Calculated properties

aqueous conversion of [WO3(H3SiO4)]⁻ (tetrahedral, singlet, ligand bound by 1 O, protonated at O ×3) to [WO2(H3SiO4)(OH)2(H2O)]⁻ (octahedral, singlet, ligand bound by 1 O, protonated at O ×3), balanced by liquid water; ligand, in any protonation state: silicate; r²SCAN-D4/SMD//B3LYP-D4 with no outer waters (remark: not checked against measurements); standard Gibbs energy change at 25 °C: 16.2 kJ/mol
aqueous conversion of [Ce(C6H5O7)(H2O)6] (capped square antiprismatic, doublet, ligand bound by 1 alcohol OH and 2 carboxyl O, protonated at coordinated alcohol O) to [Ce(C6H5O7)(H2O)5] (dodecahedral, doublet, ligand bound by 3 carboxyl O, protonated at alcohol O), balanced by liquid water; ligand, in any protonation state: citrate; ωB97M-V/SMD//B3LYP-D4 with no outer waters (remark: not checked against measurements); standard Gibbs energy change at 25 °C: -2.2 kJ/mol